Simulation summary

| compound | system | functional | remark | result |
|---|---|---|---|---|
| amorphous In-Ga-Zn oxide (In:Ga:Zn = 1:1:4) | Ga atom (bonded to 4 O; 3.10 Å from the defect) at an O vacancy holding two H (charge 0; as two H on metals; the missing O was bonded to 2 Ga and 1 Zn; nearest metals Zn at 1.9 Å, Ga at 1.9 Å, Ga at 2.1 Å, Ga at 3.0 Å and Ga at 3.1 Å) | DFT-r2SCAN | such values missed their lab check; a learned potential made the glass; includes a lasting rearrangement of the glass; the sign means little, as η is near 1 | quadrupole coupling C_Q of ⁷¹Ga -5.9 MHz; field-gradient asymmetry η 0.91 |
| a-In–Ga–Zn–O with cation ratio In:Ga:Zn = 1:2:1 | Ga atom (bonded to 4 O; 3.69 Å from the defect) at an O vacancy holding one H (charge +1; as H on metal; the missing O was bonded to 1 In, 1 Ga and 1 Zn; nearest metals Ga at 1.7 Å, Zn at 1.9 Å, In at 2.9 Å, Zn at 3.5 Å and Ga at 3.5 Å) | LAK on r²SCAN geometries | such values missed their lab check; a learned potential made the glass; includes a lasting rearrangement of the glass | quadrupole coupling C_Q of ⁷¹Ga 22.1 MHz |
| amorphous InGaZnO$_4$ quenched at 3 K/ps | Ga atom (bonded to 4 O at 1.82 to 1.88 Å), defect-free, quenched sample 7 | LAK on r²SCAN geometries | such values missed their lab check; a learned potential made the glass | quadrupole coupling C_Q of ⁷¹Ga 23.9 MHz |
| a-In–Ga–Zn–O with cation ratio In:Ga:Zn = 2:2:1 | Ga atom (bonded to 5 O; 2.84 Å from the defect) at interstitial H (charge +1; as a hydroxyl; nearest metals Ga at 2.4 Å, In at 2.5 Å, Ga at 2.7 Å, Ga at 2.8 Å and In at 3.2 Å) | DFT-r2SCAN | such values missed their lab check; a learned potential made the glass | quadrupole coupling C_Q of ⁷¹Ga -12.4 MHz; field-gradient asymmetry η 0.64 |
| amorphous In-Ga-O with In:Ga = 1:5 | Ga atom (bonded to 4 O; to 5 O without the defect; 2.36 Å from the defect) at an O vacancy holding one H (charge +1; as H on metal; the missing O was bonded to 1 In and 3 Ga; nearest metals Ga at 2.0 Å, In at 2.3 Å, Ga at 2.4 Å, Ga at 2.9 Å and In at 3.6 Å) | HSE06 on r²SCAN geometries | such values missed their lab check; a learned potential made the glass | quadrupole coupling C_Q of ⁷¹Ga 23.0 MHz |
| a-In–Ga–Zn–O with cation ratio In:Ga:Zn = 1:3:6 | Ga atom (bonded to 4 O; 3.67 Å from the defect) at interstitial H (charge +1; as a hydroxyl; nearest metals Ga at 2.4 Å, In at 2.6 Å, In at 2.6 Å, Zn at 2.7 Å and Zn at 2.9 Å) | DFT-r2SCAN | such values missed their lab check; a learned potential made the glass | quadrupole coupling C_Q of ⁷¹Ga 24.4 MHz; field-gradient asymmetry η 0.39 |
| a-In–Ga–Zn–O with cation ratio In:Ga:Zn = 3:1:2 | Ga atom (bonded to 4 O; 3.52 Å from the defect) at an O vacancy holding one H (charge +1; as H on metal; the missing O was bonded to 1 In and 3 Zn; nearest metals Zn at 2.0 Å, In at 2.1 Å, Zn at 2.4 Å, Zn at 2.5 Å and Zn at 3.4 Å) | HSE06 on r²SCAN geometries | such values missed their lab check; a learned potential made the glass | quadrupole coupling C_Q of ⁷¹Ga 17.0 MHz |
| amorphous Ga2O3 | Ga atom (with a share of the trapped electrons; neighbours O at 1.94, 1.96, 2.00 and 2.28 Å; nearest metal Ga at 2.54 Å; 1.53 Å from the defect) at an O vacancy (charge 0; the missing O was bonded to 3 Ga; nearest metals Ga at 1.5 Å, Ga at 1.7 Å, Ga at 2.0 Å, Ga at 2.8 Å and Ga at 3.1 Å) | HSE06 on r²SCAN geometries | such values missed their lab check; a learned potential made the glass | quadrupole coupling C_Q of ⁷¹Ga -25.1 MHz; field-gradient asymmetry η 0.26 |